First-principles data

## BiCdRbBr$_6$ in P312
DFT (PBEsol) results
elastic constant C33: 9.21 GPa
elastic constant C44: 5.07 GPa
Poisson's ratio (Hill average): 0.333
longitudinal speed of sound in a polycrystal: 1.998 km/s
transverse speed of sound in a polycrystal: 1.000 km/s
elastic Debye temperature: 99.44 K